Calculated properties

Q: What does r2SCAN give for rock-salt ZnO (at 3 gigapascals)?
A: The mean electron mass is 0.21 electron masses.
Experiment gives ZnO (P63mc) at ambient pressure an electron mass of 0.286 m_e (cyclotron mass at 117 meV photon energy, cyclotron resonance).

Task: estimate the HSE06@PBE result for LiZnP (space group F$\bar{4}$3m, no. 216) (uniaxially strained by -2.25% along [111], zero transverse strain).
Answer: calculated band gap 1.79 eV
Experimentally, unstrained LiZnP (F-43m) has a band gap of 2.04 eV (direct).

Q: What does PET-MAD-S 1.6 (machine-learned potential) give for MgGeN$_{2}$ (space group P3m1, no. 156)?
A: The energy of formation is -0.54 eV per atom.

Task: estimate the PBEsol result for Ge$_{5}$Si (space group P3m1, no. 156).
Answer: volume 22.4 Å³ per atom